LDA on r²SCAN+rVV10 geometries run on freestanding ZrO2 membrane with (101) faces and 6 cation layers, derived from the polar oIII polymorph (Pca2_1), polar c axis, F⁻ adsorption on the positive face and F-for-O substitution on the negative face, 1 of each per 37 Å² surface cell (remark: not checked against measurements) finished: surface energy (mean of both faces, relative to the crystal and free HF and H2O at 0 K) = 1.16 J/m², E_rel w.r.t. bulk monoclinic P21/c, HF(g) and H2O(g) at 0 K = 486.5 meV per cation, E(parent bulk) − E(monoclinic P21/c bulk) = 40.1 meV per cation, energy change ΔE on adding charges to the faces of the bare film by uptake of HF and loss of H2O (per pair, negative when favoured) = -3.534 eV, difference in vacuum energy level, positively poled face minus negatively poled face = -0.73 eV
HSE06 on r²SCAN+rVV10 geometries run on isolated slab with 6 metal-atom layers built from bulk P21/c Hf0.5Zr0.5O2 in the (001) orientation, Hf and Zr on alternating planes, each surface covered with 4 H2O per 27 Å² cell (remark: the same calculation in r2SCAN+rVV10 missed its lab check) finished: surface energy (mean of both faces, relative to the crystal and free H2O at 0 K) = -0.59 J/m², binding energy per adsorbed H2O relative to the pristine film (negative for favorable binding) = -0.885 eV
r²SCAN on r²SCAN+rVV10 geometries run on freestanding HfO2 membrane with (001) faces and 6 cation layers, derived from the polar oIII polymorph (Pca2_1), polar axis along c, under -1.5% biaxial strain, 1 OH⁻ adsorbed on the positive surface and 1 H⁺ on the negative surface per 25 Å² cell (remark: not checked against measurements) finished: surface energy (mean of both faces, relative to the equally strained crystal and free H2O at 0 K) = 1.37 J/m², energy relative to the bulk monoclinic (P21/c) phase without strain and free H2O at 0 K = 456.2 meV per cation, parent-crystal energy at the film's strain, referenced to the bulk monoclinic P21/c phase at zero strain = 93.3 meV per cation